compound & space group & system & theory & remark & result \\
\hline
Zn3Al4Zr3N10 & R3m & gap: HSE06, wavelength: 589, thickness: 500 & r2SCAN with independent particles and HSE06's gap, where absorption reaches 1 per μm & by direct transitions alone, 1.08 eV above the indirect gap & photon energy at which absorption reaches 1 per μm 3.46 eV \\
Sr2HgAs2 & Pmmn & - & an independent-particle absorption spectrum (r2SCAN+rVV10, shifted to HSE06's gap) & - & photon energy at which absorption reaches 1 per μm 0.82 eV; electronic permittivity by independent particles 11.21; spread of the onset of absorption between polarisations 0.98 eV; birefringence at 1310 nm 1.118; refractive index at 1310 nm 3.57; calculated height of the onset of absorption above the band gap 0.25 eV \\